Calculations on TiIrSi$_{2}$ in Pmc2$_{1}$ with r²SCAN yield a λ$_{e}$-ph of 0.508 and a mean free path of electrons at 300 K of 3.229 nm.
Calculations on Y3HfO in Pm-3m with r²SCAN yield a λ$_{e}$-ph of 0.538 and a mean free path of electrons at 300 K of 3.091 nm.
Calculations on Pt$_{2}$CdCu in P4mm with r²SCAN yield a λ$_{e}$-ph of 0.243.
With r²SCAN, we obtain for CaAg2 in Imma a λ$_{e}$-ph of 0.193 and a mean free path of electrons at 300 K of 20.33 nm.
Calculations on Ta4WMoCu2 in No. 38 with r²SCAN yield a λ$_{e}$-ph of 0.489 and a mean free path of electrons at 300 K of 4.025 nm.
With r²SCAN, we obtain for TiAs in P6$_{3}$/mmc (+4.5% strain applied along the [11$\bar{2}$0] axis) a λ$_{e}$-ph of 0.222 and a mean free path of electrons at 300 K of 5.633 nm.
With PBEsol, we obtain for PtSi in Cmcm a λ$_{e}$-ph of 0.210 and a mean free path of electrons at 300 K of 17.90 nm.
With r²SCAN, we obtain for Sc2Rh6B in Fm-3m (on the lattice of Ti2Rh6B) a λ$_{e}$-ph of 0.256 and a mean free path of electrons at 300 K of 10.40 nm.
Calculations on AlCu$_{3}$ in Cmmm (with the lattice vectors of NiCu$_{3}$) with r²SCAN yield a λ$_{e}$-ph of 0.217 and a mean free path of electrons at 300 K of 22.91 nm.
Calculations on WMo in Fd-3m with PBEsol yield a λ$_{e}$-ph of 0.329 and a mean free path of electrons at 300 K of 13.82 nm.
Calculations on Y$_{2}$PtPd in Fm$\bar{3}$m with r²SCAN yield a λ$_{e}$-ph of 0.348 and a mean free path of electrons at 300 K of 8.804 nm.
Calculations on Ni$_{5}$AgSn$_{2}$ in Amm2 with r²SCAN yield a λ$_{e}$-ph of 0.190 and a mean free path of electrons at 300 K of 10.16 nm.
With PBEsol, we obtain for MoNi$_{3}$ in Pmmm (remark: doubtful) a λ$_{e}$-ph of 0.374.
Calculations on Ru$_{2}$IrNi in Pmm2 with r²SCAN yield a λ$_{e}$-ph of 0.550 and a mean free path of electrons at 300 K of 3.723 nm.
With r²SCAN, we obtain for LaYPd$_{2}$ in Amm2 a λ$_{e}$-ph of 0.330 and a mean free path of electrons at 300 K of 6.758 nm.
Calculations on RhNiAl$_{2}$ in Cm with r²SCAN yield a λ$_{e}$-ph of 0.264 and a mean free path of electrons at 300 K of 11.45 nm.
Calculations on AgPdAl2 in Fm-3m with r²SCAN yield a λ$_{e}$-ph of 0.332 and a mean free path of electrons at 300 K of 17.94 nm.
With r²SCAN, we obtain for ZrTa$_{2}$TiB$_{4}$ in Pmm2 a λ$_{e}$-ph of 0.322 and a mean free path of electrons at 300 K of 8.836 nm.
Calculations on Al$_{5}$Ga in Cmmm with r²SCAN yield a λ$_{e}$-ph of 0.467 and a mean free path of electrons at 300 K of 18.05 nm.
Calculations on YZr$_{3}$N$_{4}$ in Pm$\bar{3}$m with PBEsol yield a λ$_{e}$-ph of 0.598 and a mean free path of electrons at 300 K of 6.555 nm.
Calculations on Ga$_{2}$Al$_{2}$N$_{3}$P in P3m1 (+0.8% strain applied along the [1$\bar{1}$00] axis) with PBEsol (remark: doubtful) yield a λ$_{e}$-ph of 0.161 and a mean free path of electrons at 300 K of 39.16 nm.
Calculations on W5Mo3 in Im-3m with r²SCAN yield a λ$_{e}$-ph of 0.315 and a mean free path of electrons at 300 K of 15.30 nm.
With PBEsol, we obtain for Pd (biaxial ε$_{∥}$ = -1.6%, (110) plane) a λ$_{e}$-ph of 0.330 and a mean free path of electrons at 300 K of 8.106 nm.
Calculations on NbW in Cmmm (pressurized to 7.5 GPa) with PBEsol yield a λ$_{e}$-ph of 0.261 and a mean free path of electrons at 300 K of 17.73 nm.